DFT results

Within harmonic transition-state theory on r²SCAN+rVV10//rev-vdW-DF2, CH₃NCH* dissociation to CH₂NCH* + H* over ε-TaN(101̄1) with N termination (remark: the same calculation in rev-vdW-DF2 missed its lab check on barriers) is found to have a decadic logarithm of the forward rate coefficient in s⁻¹ at 200 °C of 0.9, a decadic logarithm of the forward rate coefficient in s⁻¹ at 300 °C of 2.9, a decadic logarithm of the forward rate coefficient in s⁻¹ at 400 °C of 4.4 and a log10 of the backward rate constant in site⁻¹ s⁻¹ at 300 °C and unit coverages of -2.6.
Within DD-r²SCAN, N-site Se (Se_{N}) in β-silicon nitride (3-fold Si-coordinated N site, mean distance 1.74 Å, total magnetic moment 0 μB for q = -1 and 1 μB for q = -2, metastable configuration for q = -1) (remark: it has rearranged away from the named sites; one charge is never the lowest (negative U)) is found to have a configuration-coordinate difference ΔQ between the q = -1 and q = -2 equilibrium geometries of 4.32 amu^½ Å and a maximum atomic displacement between charge states -1 and -2 of 0.41 Å.
Within CCSD(T)//ωB97X-D3(BJ), the ligand redistribution TiI₄(g) + SiH₂Cl₂(g) → TiClI₃(g) + SiH₂ClI(g) (remark: not checked against measurements; its basis overbinds saddles with such heavy atoms, so the barrier is probably too low) is found to have an enthalpy of activation at 298 K (singlet pathway, from separated reactants) of 106.0 kJ/mol.
the gas-phase reaction AlH2(NHMe) → AlH + MeNH2 was studied in CCSD(T)//PBE0-D3(BJ) (remark: not checked against measurements), where its single-step enthalpy barrier at 298 K equals 278.5 kJ/mol.
the gas-phase dissociative ionization e⁻ + SnMe2(OMe) → SnMe(OMe) + CH3⁺ + 2 e⁻ was studied in r²SCAN-D4//ωB97X-D3(BJ) (remark: not checked against measurements), where its thermochemical reaction threshold ΔE(0 K) equals 11.34 eV.
An O atom (neighbours Ga at 1.81 Å (which has 4 O), Ga at 1.83 Å (4 O), In at 2.19 Å (6 O); 1.63 Å from the defect) at an O vacancy (charge +2; the missing O was bonded to 1 In and 3 Ga; nearest metals In at 2.0 Å, Ga at 2.3 Å, Ga at 2.5 Å, Ga at 2.6 Å and Ga at 2.9 Å) in amorphous In-Ga oxide (In:Ga = 1:1) (1 eV broadening, energy scale calibrated to ZnO's measured peak) was studied in r²SCAN with half a core hole (remark: not checked against measurements; a learned potential made the glass), where its absolute height of the 1st of 6 peaks in the oxygen K-edge absorption spectrum equals 0.94 Mb, its O K-edge XAS intensity at the top of peak 2 of 6 (as a cross section) equals 1.00 Mb, its oxygen K-edge X-ray absorption cross section at peak 3 of 6 equals 0.63 Mb, its σ_abs at the 4th of 6 O K-edge maxima equals 0.60 Mb, its σ_abs at the 5th of 6 O K-edge maxima equals 0.61 Mb and its σ_abs at the 6th of 6 O K-edge maxima equals 0.63 Mb.
Within ωB97M-V without VV10//ωB97X-D3(BJ), gaseous MnMe(CO)4 (name: tetracarbonyl(methyl)manganese) is found to have a net dipole moment of 1.23 D.
Within rev-vdW-DF2, SiH₂I on Si-terminated Mo₅Si₃(110) is found to have a nearest-neighbour Si_ads–Mo_surf distance of 2.45 Å, a nearest-neighbour H_ads–Mo_surf distance of 1.84 Å, a longest intra-adsorbate Si-H bond length of 1.64 Å and a Si–I bond distance in the adsorbate of 2.51 Å.
Within PBEsol (partly with r²SCAN force constants) + T-matrix and Boltzmann transport, Zn-site Li (Li_{Zn}) in wurtzite zinc oxide (charge state -1, free-carrier scattering neglected, defect concentration 1 × 10²⁰ cm⁻³, directionally averaged) (remark: the same calculation in r2SCAN missed its lab check on dopants that give free carriers; the defect's scattering is probably a little low) is found to have a drop in κ_lat at T = 300 K of 18 % and a defect contribution to the thermal resistivity at 300 K of 4.6 m K/kW.
gaseous Ta(iBu)F4 was studied in PBE0-D3(BJ), where its permanent electric dipole moment equals 2.26 D, its HOMO level equals -8.75 eV, its computed frontier orbital energy gap equals 6.59 eV, its zero-point vibrational energy (ZPVE) equals 340.8 kJ/mol, its standard molar entropy at 298 K equals 467 J/(mol K) and its harmonic ν̃ of the most intense IR band equals 704 1/cm.
A lattice O atom given an initial recoil energy in alumina (Al₂O₃) (corundum lattice, primary knock-on atom with 4 bonds to Al, 190-atom simulation cell at 0 K, initial velocity along [-0.57 1 -0.43 -0.25], 48° off the direction of a bond partner, impact parameter 1.1 Å for the O atom 4.5 Å ahead, one run at a recoil energy of 32.6 eV) was studied in r²SCAN molecular dynamics, where its ΔE_pot at 27.89 fs (relative to the pristine crystal) equals 22.52 eV, its ΔE_pot at 42.28 fs (relative to the pristine crystal) equals 23.51 eV, its ΔE_pot at 63.4 fs (relative to the pristine crystal) equals 23.65 eV, its ΔE_pot at 92.27 fs (relative to the pristine crystal) equals 20.55 eV, its ΔE_pot at 140.02 fs (relative to the pristine crystal) equals 19.63 eV and its ΔE_pot at 211.27 fs (relative to the pristine crystal) equals 18.22 eV.
The reaction HfCp(NMe2)3 → C11H22HfN3* + H* (by C-H scission; HfCp(NMe2)3 = (cyclopentadienyl)tris(dimethylamido)hafnium) at a full inhibitor layer of methanethiol (bound by MeSH → CH3S* + ½ H2; 6.3 per nm²), less one molecule per cell, on clean Ru(0001) (surface cell area 1.57 nm², p = 10 Pa) was studied in transition-state theory on rev-vdW-DF2//r²SCAN+rVV10 (remark: not checked against measurements; assumes that the H is carried off; the inhibitors move aside, over an unknown barrier; with estimated vibrations), where its log10(net TOF / s⁻¹) at 150 °C, without competing reactions equals -7.8, its log10(net TOF / s⁻¹) at 250 °C, without competing reactions equals -7.6 and its log10(net TOF / s⁻¹) at 350 °C, without competing reactions equals -7.5.
LuCd₂ (space group P6/mmm, hexagonal) was studied in DFT (r2SCAN) (remark: the lattice has imaginary phonons at 295 K in one or more functionals), where its lattice constant a equals 4.872 Å and its c lattice constant equals 3.367 Å.
Within RPBE ΔSCF on r²SCAN+rVV10 geometries, a Si atom (in CH3Cl2Si; bonded to C and 2 Cl, and to Co of the surface) of reacted SiMeCl3 (split into CH3Cl2Si (on Co and Si) and Cl (on Co and Si)) on adsorbate-free (111) surface of CoSi₂ with Si/Co/Si as its top three atomic layers (at a coverage of 0.91/nm²) (remark: its lab check passed, but had no case like this; other products may be lower) is found to have a Si 2p3/2 core-electron binding energy (CEBE) from E_F on a scale anchored to one measured line of 101.01 eV and an E_B(Si 2p3/2) − E_B(substrate Si 2p3/2) of 1.51 eV.
Within hybrid DFT (HSE06), a vacancy of Cl in free-standing monolayer ZrNCl (β) (remark: a shallow level, mostly set by the cell's size; depends on the cell's size; such values missed their lab check) is found to have a (+1/0) level relative to the valence band maximum of 2.49 eV, a (+1/0) level's depth below the conduction band minimum of 0.40 eV and a charge-state transition energy E(+1/0) on the absolute vacuum scale of -4.94 eV.
Within r²SCAN+rVV10, the reaction CH3* → CH3(g) (desorption of a radical) at a surface P atom on otherwise H-covered In0.5Ga0.5P(001)-2×2 (one H on each dimer, a neighbouring P bears H, 1.28 nm² cell) (remark: not checked against measurements; one random arrangement of the alloy) is found to have an energy of desorption of 3.00 eV.